Simulation summary

hydrogenated amorphous Si network (H₁₂Si₁₀₈) in which 10% of the atoms are H, reaction Si-Si + H2 → Si-H + H-Si of one molecule with one Si-Si bond, at one 2.34 Å bond picked for a low transition state, with the attacked Si bonded to 4 Si, and the leaving Si to 4 Si at angles of 93°, 104° and 139° to the bond, at the transition state by r2SCAN+rVV10 (remark: a learned potential made the glass; other bonds change too; the highest of 3 saddles) → distance from the attacked Si to the leaving Si 2.35 Å, distance from the attacked Si to the molecule's attacking H 2.61 Å, distance from the molecule's attacking H to the transferred H 0.95 Å, distance from the leaving Si to the transferred H 2.53 Å
silicon-rich a-SiN:H ([H] = 13 at.%, cell composition Si₅₂N₅₆H₁₆), reaction Si-Si + H2O → Si-OH + H-Si of one molecule with one Si-Si bond, at one 2.37 Å bond picked for a low product, with the attacked Si bonded to 3 N and 1 Si, and the leaving Si to 3 N and 1 Si at angles of 98°, 98° and 117° to the bond, in the product by r2SCAN+rVV10 (remark: the glass is a bond-switching model) → distance from the attacked Si to the leaving Si 4.25 Å, distance from the attacked Si to the molecule's O 1.64 Å, distance from the molecule's O to the transferred H 5.67 Å, distance from the leaving Si to the transferred H 1.47 Å
amorphous SiOₓ with x = 1.5 (modelled as Si44O66), reaction Si-Si + NH3 → Si-NH2 + H-Si of one molecule with one Si-Si bond, at one 2.29 Å bond picked as typical, with the attacked Si bonded to 2 O and 2 Si, and the leaving Si to 1 O and 3 Si at angles of 101°, 104° and 110° to the bond, with the molecule beside it, before it reacts by r2SCAN+rVV10 (remark: the glass is a bond-switching model) → distance from the attacked Si to the leaving Si 2.29 Å, distance from the attacked Si to the molecule's N 5.32 Å, distance from the molecule's N to the transferred H 1.02 Å, distance from the leaving Si to the transferred H 5.46 Å
a-SiO_x with x = 1.75 (simulation cell: Si₄₀O₇₀), reaction Si-Si + HF → Si-F + H-Si of one molecule with one Si-Si bond, at one 2.32 Å bond picked as typical, with the attacked Si bonded to 3 O and 1 Si, and the leaving Si to 2 O and 2 Si at angles of 106°, 106° and 117° to the bond, with the molecule beside it, before it reacts by r2SCAN+rVV10 (remark: the glass is a bond-switching model) → distance from the attacked Si to the leaving Si 2.32 Å, distance from the attacked Si to the molecule's F 2.82 Å, distance from the molecule's F to the transferred H 0.96 Å, distance from the leaving Si to the transferred H 4.36 Å